Simulation summary

## tetragonal O<sub>3</sub>PbTi, +1% biaxial strain parallel to (001)
DFT-PBEsol results
lattice constant a: 3.900 Å
density: 7.995 g/cm³
mean distance to the nearest neighbour: 2.002 Å
shortest distance from Pb to its first shell of neighbours: 2.509 Å
longest distance from Pb to its first shell of neighbours: 2.797 Å
experimental value: unstrained O3PbTi (tetragonal perovskite, P4mm): a = 3.899, c = 4.153 Å; unstrained O3PbTi (tetragonal, P4mm): density = 7.95 g/cm³ (single crystal, 293 K)

## Mg3Sb2 (P-3m1)
DFT-PBEsol results
lattice constant a: 4.557 Å
lattice constant c: 7.177 Å
density: 4.071 g/cm³
mean distance to the nearest neighbour: 2.877 Å
experimental value: a = 4.57, c = 7.22 Å, density = 4.088 g/cm³ (α)

## fluorite-type F<sub>2</sub>Hg
DFT-PBEsol results
lattice constant a: 5.546 Å
density: 9.291 g/cm³
mean distance to the nearest neighbour: 2.401 Å
experimental value: a = 5.537 Å

## IK (#225)
DFT-PBEsol results
lattice constant a: 7.015 Å
density: 3.195 g/cm³
mean distance to the nearest neighbour: 3.507 Å
experimental value: a = 7.066 Å (cubic), density = 3.12 g/cm³ (cubic, 298 K)